Sr₅CaS₆ (C2/m), T = 600 K by r2SCAN+rVV10 → heat-carrier mean free path (median) 33 nm, median group speed of heat-conducting phonon modes 2.8 km/s, median τ of heat-carrying phonons 11 ps
CsSb₂S₄ (P-1), holes by r2SCAN with spin–orbit coupling → thermopower at 300 K for a doping level of 1e+18 cm⁻³ 546 uV/K, thermopower at 300 K for a doping level of 1e+19 cm⁻³ 349 uV/K, thermopower at 300 K for a doping level of 1e+20 cm⁻³ 163 uV/K, thermopower at 300 K for a doping level of 1e+21 cm⁻³ 46 uV/K